Simulation summary

With r²SCAN ΔSCF on r²SCAN+rVV10 geometries, we obtain for an O atom (bonded to S, and to Ti of the surface; one of 2 alike) of intact adsorbed SO2 on bare TiN(100) (coverage 0.86 per nm²) (remark: its lab check passed, but had no case like this) a core-level O 1s binding energy (from the Fermi level, calibrated to one measured line) of 530.93 eV.